Calculated properties

At the HSE06 level, Ba₃Bi₄Sc₂ (C2/m, no. 12) shows a calculated largest spacing between adjacent energy levels near the Fermi level of 0.789 eV and a calculated energy of the lowest unoccupied state relative to the highest occupied state of 0.789 eV. According to PBEsol, a neutral vacant nitrogen site (site 4 of 6) in CdK₂N₁₂ (C2/m, no. 12) (supercell size: 45 atoms) has a calculated largest spacing between adjacent energy levels near the Fermi level of 2.393 eV and a calculated energy of the lowest unoccupied state relative to the highest occupied state of 0.351 eV. According to HSE06, Al₃GaP₂Sb₂ (Amm2, no. 38) has a calculated largest spacing between adjacent energy levels near the Fermi level of 1.109 eV and a calculated energy of the lowest unoccupied state relative to the highest occupied state of 1.109 eV. According to DD-RSH-CAM, Hg substituting for Cd in CdZnGeO4 (Cmcm) (1 in 4) has a calculated largest spacing between adjacent energy levels near the Fermi level of 4.062 eV and a calculated energy of the lowest unoccupied state relative to the highest occupied state of 4.062 eV. According to AM05, a lutetium dopant on a molybdenum site in tetragonal barium molybdate(VI) (1 of 4 replaced) has a calculated largest spacing between adjacent energy levels near the Fermi level of 2.344 eV and a calculated energy of the lowest unoccupied state relative to the highest occupied state of 0.129 eV. In the lab, undoped BaMoO4 (scheelite, I41/a) shows an optical gap of 4.47 eV (powder, ball-milled 30 min at 850 rpm, crystallite size 27 nm, UV-Vis absorption). According to r2SCAN, Bi substituting for Sn in SnSi3Ge4 (Fmm2) (1 in 4) has a calculated largest spacing between adjacent energy levels near the Fermi level of 0.268 eV and a calculated energy of the lowest unoccupied state relative to the highest occupied state of 0.000 eV. At the HSE06 level, a lead dopant on a barium site (11-fold site) in Ba₂N₃P (P1̄, no. 2) (1 of 12 replaced) shows a calculated largest spacing between adjacent energy levels near the Fermi level of 3.060 eV and a calculated energy of the lowest unoccupied state relative to the highest occupied state of 3.060 eV. At the HSE06 level, a carbon dopant on a nitrogen site in N₁₂P₆SeZn₄ (I4̄3m, no. 217) (1 of 24 replaced) shows a calculated largest spacing between adjacent energy levels near the Fermi level of 2.845 eV, a calculated energy of the lowest unoccupied state relative to the highest occupied state of 2.456 eV, a total magnetic moment per cell of 1 Bohr magnetons and a maximum spin magnetic moment on a single atom of 0.446 Bohr magnetons. According to HSE06, a beryllium dopant on a silver site in chalcopyrite AISe (I4̄2d, no. 122) (1 of 8 replaced) has a calculated largest spacing between adjacent energy levels near the Fermi level of 0.875 eV and a calculated energy of the lowest unoccupied state relative to the highest occupied state of 0.000 eV. In experiments on undoped AgInSe2 (chalcopyrite, I-42d), the band gap is 1.24 eV (direct). According to LDA, a neutral S vacancy (next to 1 Cd and 3 Mg) in Mg3Cd4S4Se3 (P1) (28-atom cell) has a calculated largest spacing between adjacent energy levels near the Fermi level of 1.540 eV and a calculated energy of the lowest unoccupied state relative to the highest occupied state of 1.540 eV. At the TASK level, an indium dopant on a thallium site in KO₂Tl (R3̄m, no. 166) (1 of 13 replaced) shows a calculated largest spacing between adjacent energy levels near the Fermi level of 2.075 eV and a calculated energy of the lowest unoccupied state relative to the highest occupied state of 2.075 eV. At the HSE06 level, a neutral Ti interstitial in Zr2TiGeO8 (C222) (48-atom cell) (remark: doubtful) shows a calculated largest spacing between adjacent energy levels near the Fermi level of 1.546 eV.